Computed values

[PBEsol] HfCuAg3Zn (space group No. 160): E_f = 0.1 eV per atom
[HSE06] BaSiTe3 (space group No. 2): E_f = -0.9 eV per atom
[PET-OMat-S (machine-learned potential)] V2CuAl (space group No. 123): E_f = -0.1 eV per atom
[LAK] BaOsRuO6 (space group No. 149) (remark: doubtful: it includes the strain energy of another functional's geometry): E_f = -1.7 eV per atom
[PBEsol] ZnHg6Te7 (space group No. 160): E_f = -0.2 eV per atom
[PET-MAD-S 1.6 (machine-learned potential)] Cs2K2BeAs2 (space group No. 166): E_f = -0.5 eV per atom
[PBEsol] ZnPtNi2N (space group No. 123): E_f = -0.1 eV per atom
[r2SCAN] Hg2Zn4SeTe5 (space group P3m1): E_f = -0.4 eV per atom
[PBEsol] CaGa2Te4 (space group No. 66): E_f = -0.7 eV per atom
[LDA] Ti2PtPdIn2 (space group No. 187): E_f = -0.6 eV per atom
[SCAN] Ta4AlC2As (space group P-6m2): E_f = -0.5 eV per atom
[r²SCAN+rVV10] SiSbH (space group No. 156): E_f = 0.2 eV per atom
[r2SCAN] Zn2SnSiSbP3 (space group No. 1): E_f = -0.2 eV per atom
[PBEsol] HfNbC2 (space group No. 160): E_f = -0.6 eV per atom
[RPA@r²SCAN] ScNaO2 (space group R-3m): E_f = -2.9 eV per atom
[HSE06] CsAlTe2 (space group No. 15): E_f = -1.0 eV per atom
[PET-MAD-S 1.6 (machine-learned potential)] CsLiTeCl6 (space group P312): E_f = -1.4 eV per atom
[PBEsol] Ba2GeSe4 (space group No. 11): E_f = -1.4 eV per atom
[r²SCAN+rVV10] SrHg2Ga2 (space group No. 139): E_f = -0.4 eV per atom
[PET-OMAD-S (machine-learned potential)] Ga2SbS4 (space group No. 87): E_f = -0.5 eV per atom
[r2SCAN] ordered InSe0.75S0.25 (space group No. 160) (remark: doubtful: it includes the strain energy of another functional's geometry): E_f = -0.7 eV per atom
[LAK] KBC (space group No. 194): E_f = 0.1 eV per atom
[LDA] BiSbTe3 (space group No. 8) (remark: doubtful: it includes the strain energy of another functional's geometry): E_f = -0.1 eV per atom
[SOGGA] HfZrS4 (space group C2/c) (remark: doubtful: it includes the strain energy of another functional's geometry): E_f = -1.6 eV per atom
[PBEsol] Mn2CdZnO4 (space group I-42m) (remark: not the ground state): E_f = -1.2 eV per atom
[rev-vdW-DF2] ZrRhCuSn (space group F-43m) (remark: doubtful: it includes the strain energy of another functional's geometry): E_f = -0.6 eV per atom
[HSE06] In5Ga2P3As4 (space group No. 160) (remark: doubtful: it includes the strain energy of another functional's geometry): E_f = -0.4 eV per atom
[r²SCAN+SOC] Cu2BeSiS3Se (space group No. 8): E_f = -0.7 eV per atom
[r2SCAN] LaCu2P2 (space group No. 139): E_f = -0.8 eV per atom
[r²SCAN+D4] InGa3Al2Sb6 (space group No. 156) (remark: doubtful: it includes the strain energy of another functional's geometry): E_f = -0.2 eV per atom
[LDA] Ba2As (space group No. 225): E_f = -0.9 eV per atom
[PBEsol] Li2InAsS4 (space group No. 121): E_f = -0.6 eV per atom